When H interstitial in low-density amorphous InGaZnO4 (5.53 g/cm³) (Δμ = 0 relative to ½H2, EF = CBM, sample 8 with 168 atoms) is calculated with HSE06 (relaxed in HSE06) (remark: a learned potential made the glass; not checked against measurements; includes a lasting rearrangement of the glass), the formation energy at the most stable site (charge -1, as a hydroxyl beside two trapped electrons) is -0.38 eV. We ran r2SCAN+rVV10 on an O atom (in C2H7HfO3Zn; bonded to H and Hf; accepting an H bond from O) of the adsorbed product of the step Hf-O-H* + ZnEt2 → Hf-O-ZnEt* + C2H6 (earlier: HfCl4 binds at O-H and loses Cl as HCl, then H2O replaces the grafted group's Cl with OH, releasing HCl (three times)) on α-cristobalite SiO2(101) with 4.9 single silanols per nm² (coverage 0.61 per nm²) (remark: the product may have lower forms) and found that its bond length O-H is 0.96 Å, its bond length O-Hf is 1.98 Å, its hydrogen-bond length from H to its acceptor (accepted from O) is 1.94 Å and its height above the adsorbate-free surface's top heavy atom is 1.7 Å. We ran PBEsol on the band of the symmetric Si-H stretch of SiH2 bonded to two Si (one mode per cell) at the reacting site after the step Si2H6(g) → Si2H5* + H* (at the two atoms of one dimer (bare Si and bare Si)) on otherwise H-passivated Si(001)-(2×1) surface (cell covering 2.4 square nanometres) (remark: not checked against measurements; the product may have lower forms) and found that its infrared intensity (per cell, field normal to the surface) is 1.7 km/mol.